First-principles data

* YPd$_2$Al$_3$ (space group P6/mmm, no. 191), +3% (10-10) biaxial strain, out-of-plane dimension fixed: HISS theoretical energy band gap 0.0 eV
* ZnCuSnSiAs$_4$ (space group I-4, no. 82): DFT-LDA bulk modulus K 75 GPa
* Al5N2As3 (space group R3m), on the lattice of Al5N2P3: r2SCAN meta-GGA density of states within about 0.2 eV of the Fermi energy 0.050 states/eV per atom
* HfSi2 (space group Cmcm), on the lattice of NbSi2: r²SCAN+SOC density of states within about 0.2 eV of the Fermi energy 0.186 states/eV per atom
* ordered GeSe$_{0.25}$Te$_{0.75}$ (space group P4/mmm, no. 123): HSE06 hybrid DFT theoretical energy band gap 0.4 eV
* ordered AlAs$_{0.4}$Sb$_{0.6}$ (space group R3m, no. 160): HISS electron band mass 0.15 m_e
* Sr$_2$IrRuFe$_2$Si$_4$ (space group C222, no. 21): DFT (PBEsol) cell volume per atom 17 Å³ per atom
* ordered TiPdGe$_{0.5}$Si$_{0.5}$ (space group R3m, no. 160), +2.4% (0001) biaxial strain, out-of-plane dimension fixed: DFT (PBEsol) theoretical smallest valence-to-conduction band gap at the same k-point 1.144 eV
* ordered In$_{0.5}$Al$_{0.5}$P$_{0.5}$As$_{0.5}$ (space group Cc, no. 9): DFT (PBEsol) formation energy from the elements -0.4 eV per atom
* ordered TiGe$_{0.5}$Si$_{1.5}$ (space group P4/mmm, no. 123): SCAN cell volume per atom 15 Å³ per atom
* BiSb$_3$Se$_4$Te$_2$ (space group Pm, no. 6): rVV10 (remark: doubtful: the gap is so narrow that the bands may be inverted) reciprocal of the direction-averaged inverse hole effective mass 0.140 m_e
* ScPt$_2$In (space group P6$_3$/mmc, no. 194): r2SCAN meta-GGA bulk resistivity at room temperature 24 μΩ cm